First-principles data

| compound | space group | system | theory | result |
|---|---|---|---|---|
| SiO2 | C2/c, #15 | +1.6% biaxial strain in the (010) plane, other dimensions held | GGA-PBE | nearest-neighbor distance averaged over all atoms 1.633 angstrom; smallest first-neighbour distance of oxygen 1.629 angstrom; maximum first-shell bond length around oxygen 1.640 angstrom |
| Li2Fe2PAs | P4mm | +3% biaxial strain in the (110) plane, other dimensions held | GGA-PBEsol | nearest-neighbor distance averaged over all atoms 2.406 angstrom; smallest first-neighbour distance of lithium 2.728 angstrom |